DFT results

r²SCAN+D3(BJ) run on Hf2SiGeO8 (space group I-4m2, tetragonal) finished: V/N = 11 Å^3/atom
hybrid DFT (HSE06) run on β-Ga2Se3 (space group Cc) (remark: doubtful: it includes the strain energy of another functional's geometry) finished: heat of formation = -0.7 eV atom⁻¹ [observed: Ga2Se3 (cubic, F-43m): formation enthalpy = -408.8 kJ/mol (298 K)]
DFT-PBEsol run on Co2LaB2 (space group I4/mmm, tetragonal), (001) in-plane biaxial strain of -1% finished: c-axis resistivity–mean free path product = 10.54 10⁻¹⁶ Ω m², E(ε) − E(0) = 2.710 meV/atom, ⟨σ∥⟩ (tension positive) = -3.359 GPa
BEEF-vdW run on Al5Ni4Nb (space group P4/mmm, tetragonal) (remark: without LO-TO splitting) finished: maximum zone-center phonon frequency (no LO-TO splitting) = 345 1/cm